First-principles data

| Formula | System | Functional | Remark | Result |
|---|---|---|---|---|
| bilayer of a-Hf0.5Zr0.5O2 on top of a-SiO2 | interstitial H (charge +1; 1.7 Å into the amorphous SiO2 from the interface; nearest its centre are H at 0.0 Å, O at 1.0 Å and Si at 2.3 Å) in a stack | PBEsol on HSE06 geometries | atoms' shifts narrowly missed their lab check; one small model of the interface | initial-state Hf 4f BE with the defect minus that without it, for one atom 2.8 Å from the defect center 0.63 eV; defect-induced Si 2p XPS binding energy shift in the initial-state approximation for the one atom of the lower-valued of 2 types located 2.9 Å from the center of the defect 0.37 eV; defect-induced Si 2p core-level binding energy shift (initial-state approximation, single atom at 2.9 Å from the defect centre, higher-valued of 2 groups there) 0.47 eV; initial-state O 1s BE with the defect minus that without it, for one atom 3.1 Å from the defect center 0.22 eV; defect-induced O 1s XPS binding energy shift in the initial-state approximation for the one atom of the lower-valued of 2 types located 3.2 Å from the center of the defect 0.22 eV; defect-induced O 1s core-level binding energy shift (initial-state approximation, single atom at 3.2 Å from the defect centre, higher-valued of 2 groups there) 0.44 eV |
| orthorhombic-phase Hf0.5Zr0.5O2 with TiN(111) top and bottom electrodes and 5.6 O atoms added per nm² | H on O's site (1.9 Å into the orthorhombic Hf0.5Zr0.5O2 from the electrode's outer plane that the polarization points towards; nearest its centre are H at 0.0 Å, Hf at 2.0 Å and Ti at 2.0 Å) in a stack | PBEsol on r²SCAN geometries | atoms' shifts narrowly missed their lab check; one small model of the interface; the oxide has a head-to-head domain wall | initial-state Hf 4f BE with the defect minus that without it, for one atom 2.0 Å from the defect center -0.54 eV; initial-state Ti 2p BE with the defect minus that without it, for one atom 2.0 Å from the defect center -0.17 eV; initial-state Hf 4f BE with the defect minus that without it, for one atom 2.1 Å from the defect center -0.51 eV; initial-state O 1s BE with the defect minus that without it, for one atom 2.4 Å from the defect center -0.13 eV; initial-state O 1s BE with the defect minus that without it, for one atom 2.5 Å from the defect center -0.04 eV; initial-state O 1s BE with the defect minus that without it, for one atom 2.6 Å from the defect center -0.02 eV |
| amorphous HfO2 film on a monolayer of WSe2 | Se vacancy with added 2 H (charge -1; spin moment 1 μB; 2.0 Å into the monolayer WSe2 from the interface; nearest its centre are H at 0.9 Å, H at 0.9 Å and W at 2.3 Å) in a stack | PBEsol on HSE06+D3(BJ) geometries | atoms' shifts narrowly missed their lab check; one small model of the interface | initial-state Hf 4f BE with the defect minus that without it, for one atom 3.9 Å from the defect center -0.04 eV; defect-induced O 1s XPS binding energy shift in the initial-state approximation for the one atom of the lower-valued of 2 types located 4.0 Å from the center of the defect -0.02 eV; defect-induced O 1s core-level binding energy shift (initial-state approximation, single atom at 4.0 Å from the defect centre, higher-valued of 2 groups there) 0.05 eV; change in W 4f binding energy on introducing the defect (initial-state model, 3-atom average at 4.0 Å from the defect centre) -0.29 eV; initial-state contribution to the defect-induced Se 3d binding-energy shift ΔEB, averaged over 2 atoms 4.5 Å from the defect center (algebraically lower of 2 distinct shifts at that distance) -0.33 eV; defect-induced Se 3d core-level binding energy shift (initial-state approximation, single atom at 4.5 Å from the defect centre, higher-valued of 2 groups there) -0.29 eV |